formula; space group; case; functional; result
NbTlOI₄; C2; -; optB86b-vdW; E_f -0.98 eV/atom
ZnIr; Pm3̄m; -; r²SCAN; volume per atom 13.5 Å^3/atom
Zr₈N₇; C2/m; -; RPBE; hydrogen adsorption energy calculated with the RPBE functional -0.471 eV
CdMgO₂; I4̄2d; neutral point defect v(O); r²SCAN; change in net magnetic moment per vacancy 0.00 μ_B
SnPdDy; Pnma; (210) face; r²SCAN; E_vac − E_F 3.64 eV
ZnPd₆Nb; P4/mmm; (001) face; RPBE; "carbon adsorption energy calculated with the RPBE functional 2.614 eV; E_ads of CH₃ (RPBE) 1.32 eV; RPBE adsorption energy difference ΔE_C − ΔE_CH₃ 1.30 eV"
Ge3Se4; R-3m; -; r2SCAN+rVV10; volume per atom 22.2 Å^3/atom
Al₄ZnNi₂La; Immm; point defect Neᵢ; r²SCAN; "interstitial neon binding energy -3.30 eV; lattice volume expansion due to a single neon interstitial 20.9 Å³; change in total magnetization of the cell upon insertion of one Ne atom 0.00 μ_B"